First-principles data

NbIr in P4/mmm was studied in rMGGAC, where its electronic density of states near the Fermi level (within about 0.4 eV) equals 0.786 states/eV per atom. The (110) face of ScRuNiZn in F-43m (8.6 Å film) was studied in HSE06, where its electronic density of states near the Fermi level (within about 0.2 eV) equals 0.385 states/eV per atom. Neutral aluminum on the copper site (next to 5 Al and 3 Ni) in Pt2NiCu2Al7 in Cm (36-atom cell) was studied in optPBE-vdW (remark: doubtful), where its electronic density of states near the Fermi level (within about 0.4 eV) equals 0.430 states/eV per atom. The (100) surface of Cs2CuMnCl6 in I4/mmm (7.2 Å film) was studied in HISS, where its calculated Eg equals 0.69 eV. A sheet of MgVI4 was studied in r²SCAN, where its EA equals 3.18 eV. Neutral copper in an interstitial position in Hf4TaSe10 in C2/m (30-atom cell, from the pure elements) was studied in rVV10 (remark: doubtful: the cells may differ in a second way, such as a distortion that only some of them made, so their differences needn't come from the stated change), where its formation energy equals 0.61 eV. MnNi4 in C2/m was studied in r²SCAN, where its cell parameter a equals 4.417 angstrom, its unit-cell parameter b equals 2.550 angstrom, its lattice constant c equals 10.12 angstrom, its density equals 8.528 g/cm3, its average nearest-neighbor distance equals 2.473 angstrom and its average distance from Mn to its 12 nearest neighbors equals 2.530 angstrom. Cadmium replacing mercury (site 2 of 3) in ordered Mg0.25Hg0.75Te in R3m (16.7% Cd) was studied in HISS, where its calculated largest eigenvalue gap in the neighborhood of the Fermi level equals 0.870 eV and its calculated energy of the lowest unoccupied state relative to the highest occupied state equals 0.870 eV.